1. wurtzite aluminum nitride, Pd atom occupying an Al lattice site, charge +2, spin 1/2, about Cs symmetry, nucleus: Al with 4 N at 1.87 to 1.96 Å, 3.21 Å from the atom with the most spin, mean of 2 alike: hybrid DFT (HSE06) (remark: the isotropic part lacks core polarization) ²⁷Al Fermi contact coupling A_iso 4.09 MHz, b(²⁷Al) = (A∥ − A_iso)/2 0.64 MHz
2. corundum (aluminum oxide), C atom occupying an O lattice site neighboring a Ga atom occupying an Al lattice site, charge 0, spin 1, about C1 symmetry, nucleus: Al with 5 O at 1.82 to 2.05 Å and 1 C at 2.13 Å, 2.13 Å from the atom with the most spin: hybrid DFT (HSE06) (remark: the isotropic part lacks core polarization) ²⁷Al Fermi contact coupling A_iso 31.9 MHz, b(²⁷Al) = (A∥ − A_iso)/2 6.37 MHz